Compound, Space group, Functional, Bader partial charge averaged over Ni sites [e], Bader partial charge averaged over Pt sites [e], Bader partial charge averaged over As sites [e], Bader partial charge averaged over O sites [e]
NiPt2O2(AsO4), C2/c, r²SCAN+U, 1.37, 1.37, 1.93, -1.01